With PBE+D3(BJ), we obtain for ordered W0.5Mo0.5Se2 (P-6m2) ([0001] axis strained by -2.25%, remaining dimensions unchanged) a strain energy of 2.607 meV atom⁻¹ and a uniaxial stress σ (positive in tension) of -1.862 GPa.